Simulation summary

## Li(100) on a CuMnAs(001) substrate
r2SCAN+rVV10 results
interface separation energy: 2.14 J m⁻²
d_min (film–substrate): 2.55 Å
work function of Li minus that of CuMnAs: -1.61 eV